Calculated properties

Compound; Symmetry; Case; Method; Formation energy [eV per atom]; expt.
Be₃As₂; P4̄m2; -; DFT (PBE); -0.1; -
hexagonal Li₃P; -; -; LAK; -0.8; -
BaNi(BO₃)₂; R3̄; -; r2SCAN+U; -2.2; -
BaBC₃N₃; R3̄c; -; DFT (r2SCAN); -0.3; -
Fe₈B₁₂O₂₉; P4̄3m; -; r2SCAN+U; -2.2; -
NbBi₂; C2/m; -; DFT (r2SCAN); 0.0; -
cotunnite-type ZrO₂; Pnma; -; hybrid DFT (HSE06); -3.5; ZrO2 (monoclinic, P21/c): formation enthalpy = -3.78 eV/atom (298 K)
Ni₈O₉; I4/mmm; -; r2SCAN+U; -1.1; -
MoCl₃; P6₃/mcm; -; r2SCAN+rVV10; -1.3; MoCl3 (phase not stated): formation enthalpy = -392.9 kJ/mol (298 K)
NiV₂Br₆; P2/m; -; r2SCAN+rVV10; -1.0; -
LaTa5B4C2; Pmmm; no spin; DFT (PBE); -0.6; -
Bi₄O₅Se; C2/c; -; r2SCAN+rVV10; -1.2; -